DFT results

Cs₅TeCl₄ in No. 87
functional: HSE
theoretical band-gap energy: 1.83 eV

ZrReSi(112̄1) slab in No. 189
functional: learned potential, on a structure that it relaxed and DFT didn't
N adsorption energy from a machine-learned potential (structure relaxed with the same potential): -1.91 eV